With r2SCAN molecular dynamics, we obtain for the recoil ejection of Mg from the surface of MgO(100) with each replaced O exchanged for 2 F, 11.4 per nm², starting from the bare surface (individual trajectory of magnesium recoiling perpendicularly outward from 0.45 Å below the slab's highest atom, initial kinetic energy 15.9 eV, 5 Mg–F bonds to the surface, 0 K, 1.41 nm² cell) an upward displacement of the Mg atom at 4.84 fs of 0.54 Å, an upward displacement of the Mg atom at 9.85 fs of 1.08 Å, an upward displacement of the Mg atom at 14.33 fs of 1.52 Å, an upward displacement of the Mg atom at 20.39 fs of 2.06 Å, an upward displacement of the Mg atom at 27.55 fs of 2.59 Å and an upward displacement of the Mg atom at 34.56 fs of 3.03 Å.